We ran HSE on a N_{O}-Al_{Ge} pair in hexagonal GeO₂ (charge +1, spin 1/2, about C1 symmetry, nucleus: Ge with 4 O at 1.72 to 1.88 Å, 2.92 Å from the atom with the most spin) and found that its e²qQ/h of ⁷³Ge is -58.4 MHz, its electric field gradient asymmetry parameter is 0.62, its spin density integrated over the atom's Voronoi cell is 0.002 electrons, its s-projected spin magnetization within the atom's PAW sphere is -0.002 electrons, its integrated p spin density inside the atomic PAW sphere is -0.003 electrons and its atomic d spin population ρd (PAW sphere) is 0.002 electrons.